{"compound": "Pb2ZrTiO6", "space_group": "Pmm2", "method": "PBE", "formation enthalpy [eV/atom]": -2.4}
{"compound": "GaVCGe", "space_group": "P3m1", "method": "LDA", "mean density of states in a window of roughly ±0.2 eV centred on E_F [states/eV per atom]": 0.634, "spin polarization near E_F [%]": -18.78, "largest on-site spin moment [μ_B]": 1.667}
{"compound": "Cd6Sn2Se7Te", "space_group": "Pm", "method": "PET-OMAD-S (machine-learned potential)", "bulk modulus K [GPa]": 59}
{"compound": "GaPO4", "space_group": "I-4", "method": "PBEsol", "average electron effective mass [m_e]": 0.56}
{"compound": "Ni2Pt3PdSi3", "space_group": "Amm2", "method": "PBEsol", "mean density of states in a window of roughly ±0.2 eV centred on E_F [states/eV per atom]": 0.228}
{"compound": "rock-salt CaS", "space_group": "Fm-3m", "experiment": "melting point 2525 °C, or 2798 K (cubic)", "method": "r2SCAN", "T_m [K]": 2715}
{"compound": "Fe15Co", "space_group": "Pm-3m", "method": "PBEsol", "mean density of states in a window of roughly ±0.4 eV centred on E_F [states/eV per atom]": 0.897, "spin polarization near E_F [%]": 27.63, "largest on-site spin moment [μ_B]": 2.248}
{"compound": "Bi2CuSn", "space_group": "Pm", "method": "r2SCAN", "mean density of states in a window of roughly ±0.2 eV centred on E_F [states/eV per atom]": 0.494}
{"compound": "NbSTe", "space_group": "P-6m2", "system": "ordering with P-6m2 symmetry, 5% of pairs unlike", "method": "PBE+D3(BJ)", "volume per atom [Å3/atom]": 22}
{"compound": "Pt2Pd3Ge2Sn3", "space_group": "P3m1", "system": "under an applied pressure of 6 GPa", "method": "SCAN", "mean density of states in a window of roughly ±0.2 eV centred on E_F [states/eV per atom]": 0.436}
{"compound": "Cu2Mn2AsBi", "space_group": "P4mm", "method": "SevenNet-l3i5 (machine-learned potential)", "bulk modulus K [GPa]": 53}
{"compound": "Al5P4As", "space_group": "Cm", "method": "WC", "m_h* (harmonic average over directions) [m_e]": 0.363}